First-principles data

La2NiAlO6 in P4/mmm
functional: CHGNet 0.3.0 (machine-learned potential)
volume: 11.3 Å³ per atom

BaO6SrTi2 in P4/mmm, tetragonal, +2% biaxial strain in the (001) plane
functional: r2SCAN+D3(BJ)
mean electron mass: 0.64 electron masses

As2Ge2Te5 in P-3m1, trigonal, -2% biaxial strain in the (0001) plane
functional: rev-vdW-DF2
energy relative to the unstrained cell: 6.252 meV/atom
mean in-plane stress, positive in tension: -1.869 GPa

TiGeSi2O8 in P3m1, at 20 GPa
functional: rSCAN
volume: 17.1 Å³ per atom